We ran HSE06 on Al6NiCo3Ti2 [I4mm] and found that its theoretical band gap is 0.00 eV.